We ran r²SCAN on P occupying the Ru sublattice at the Σ9 (221)[1-10] symmetric tilt boundary of CsCl-structured RuAl (solute concentration per unit boundary area: 1.25 nm⁻²) and found that its shortest P–Ru interatomic distance is 2.31 Å, its shortest P–Al interatomic distance is 2.38 Å, its Bader partial charge on the P solute is -0.85 e and its solute-induced expansion normal to the boundary (relative to the clean boundary) is 0.02 Å.